First-principles data

Within r²SCAN+rVV10, Sr3CaI8 in R-3m, no. 166 is found to have an electrons per atom (filled shells, I 5p) of 5.7 and a band centre from the valence band top (filled shells, I 5p) of -1.22 eV.
Ba8InGa2 in C2/m was studied in r²SCAN, where its electrons per atom (filled shells, Ga 4s) equals 1.7, its band centre from the Fermi level (filled shells, Ga 4s) equals -5.35 eV, its electrons per atom (filled shells, Ga 4p) equals 3.5 and its band centre from the Fermi level (filled shells, Ga 4p) equals -0.79 eV.
Within r²SCAN, Eu2TiF8 in C2/m, no. 12 is found to have an electrons per atom (filled shells, F 2p) of 5.5 and a band centre from the Fermi level (filled shells, F 2p) of -6.30 eV.
Within r²SCAN, Cs2LiAg3F12 in R-3, no. 148 is found to have an electrons per atom (filled shells, Cs 5p) of 6.0, a band centre from the valence band top (filled shells, Cs 5p) of -4.56 eV, an electrons per atom (filled shells, Ag 4d) of 8.9, a band centre from the valence band top (filled shells, Ag 4d) of -3.01 eV, an electrons per atom (filled shells, F 2p) of 5.6 and a band centre from the valence band top (filled shells, F 2p) of -2.09 eV.
Within r²SCAN+rVV10, C18H16N2S3 in C2/c is found to have an electrons per atom (filled shells, C 2p) of 2.8, a band centre from the valence band top (filled shells, C 2p) of -4.93 eV, an electrons per atom (filled shells, H 1s) of 0.7, a band centre from the valence band top (filled shells, H 1s) of -5.64 eV, an electrons per atom (filled shells, N 2p) of 3.6 and a band centre from the valence band top (filled shells, N 2p) of -3.70 eV.
C16H14F3NO3 in P-1, no. 2 was studied in r²SCAN+rVV10, where its electrons per atom (filled shells, C 2p) equals 2.7, its band centre from the valence band top (filled shells, C 2p) equals -5.11 eV, its electrons per atom (filled shells, H 1s) equals 0.7, its band centre from the valence band top (filled shells, H 1s) equals -5.65 eV, its electrons per atom (filled shells, O 2p) equals 4.2 and its band centre from the valence band top (filled shells, O 2p) equals -5.04 eV.
LaNi2Al2 in Fddd was studied in r²SCAN, where its electrons per atom (filled shells, Al 3p) equals 2.3 and its band centre from the Fermi level (filled shells, Al 3p) equals -2.81 eV.
AuGaTe in P21/c was studied in r²SCAN+rVV10, where its electrons per atom (filled shells, Au 5d) equals 9.6, its band centre from the valence band top (filled shells, Au 5d) equals -4.48 eV, its electrons per atom (filled shells, Ga 4s) equals 1.3, its band centre from the valence band top (filled shells, Ga 4s) equals -6.18 eV, its electrons per atom (filled shells, Ga 4p) equals 2.0 and its electrons per atom (filled shells, Te 5s) equals 1.7.
MnRhZn2 in Fm-3m, no. 225 was studied in r²SCAN, where its electrons per atom (filled shells, Mn 3d) equals 5.7, its band centre from the Fermi level (filled shells, Mn 3d) equals -3.29 eV, its electrons per atom (filled shells, Rh 4d) equals 8.8, its band centre from the Fermi level (filled shells, Rh 4d) equals -2.53 eV, its electrons per atom (filled shells, Zn 3d) equals 10 and its band centre from the Fermi level (filled shells, Zn 3d) equals -7.48 eV.
Within r²SCAN+rVV10, C5H6BrClN4 in C2/c, no. 15 is found to have an electrons per atom (filled shells, C 2p) of 2.4, a band centre from the valence band top (filled shells, C 2p) of -5.92 eV, an electrons per atom (filled shells, H 1s) of 0.6, a band centre from the valence band top (filled shells, H 1s) of -6.31 eV, an electrons per atom (filled shells, N 2p) of 3.8 and a band centre from the valence band top (filled shells, N 2p) of -4.68 eV.
Sr3GaRhO6 in R-3c was studied in r²SCAN, where its electrons per atom (filled shells, Ga 4s) equals 0.6, its band centre from the valence band top (filled shells, Ga 4s) equals -6.21 eV, its electrons per atom (filled shells, Ga 4p) equals 0.8, its band centre from the valence band top (filled shells, Ga 4p) equals -4.18 eV, its electrons per atom (filled shells, Rh 4d) equals 7.3 and its band centre from the valence band top (filled shells, Rh 4d) equals -2.30 eV.
Within r²SCAN, FePd4Pt3 in Pmmn, no. 59 is found to have an electrons per atom (filled shells, Fe 3d) of 6.4, a band centre from the Fermi level (filled shells, Fe 3d) of -3.87 eV, an electrons per atom (filled shells, Pd 4d) of 9.3, a band centre from the Fermi level (filled shells, Pd 4d) of -2.67 eV, an electrons per atom (filled shells, Pt 5d) of 9.0 and a band centre from the Fermi level (filled shells, Pt 5d) of -3.37 eV.
C6H13ClN2 in Cmc2_1, no. 36 was studied in r²SCAN+rVV10, where its electrons per atom (filled shells, C 2p) equals 2.9, its band centre from the valence band top (filled shells, C 2p) equals -5.41 eV, its electrons per atom (filled shells, H 1s) equals 0.7, its band centre from the valence band top (filled shells, H 1s) equals -5.70 eV, its electrons per atom (filled shells, N 2p) equals 3.5 and its band centre from the valence band top (filled shells, N 2p) equals -5.82 eV.
MnCrBr6 in C2/m was studied in r²SCAN+U+rVV10, where its electrons per atom (filled shells, Mn 3d) equals 5.2, its band centre from the Fermi level (filled shells, Mn 3d) equals -3.95 eV, its electrons per atom (filled shells, Cr 3d) equals 4.6, its band centre from the Fermi level (filled shells, Cr 3d) equals -2.62 eV, its electrons per atom (filled shells, Br 4p) equals 5.4 and its band centre from the Fermi level (filled shells, Br 4p) equals -2.25 eV.
Within r²SCAN+U, Yb2Cu(SO4)2(TeO3)2 in P-1, no. 2 is found to have an electrons per atom (filled shells, Te 5s) of 1.3, a band centre from the valence band top (filled shells, Te 5s) of -8.15 eV, an electrons per atom (filled shells, Te 5p) of 1.9, a band centre from the valence band top (filled shells, Te 5p) of -4.05 eV, an electrons per atom (filled shells, S 3p) of 1.2 and a band centre from the valence band top (filled shells, S 3p) of -6.30 eV.
CeHfFe2H6 in R-3m, no. 166 was studied in r²SCAN, where its electrons per atom (filled shells, Ce 5d) equals 2.0, its band centre from the valence band top (filled shells, Ce 5d) equals -3.86 eV, its electrons per atom (filled shells, Ce 4f) equals 1.2, its band centre from the valence band top (filled shells, Ce 4f) equals -0.29 eV, its electrons per atom (filled shells, Hf 5d) equals 3.1 and its band centre from the valence band top (filled shells, Hf 5d) equals -2.97 eV.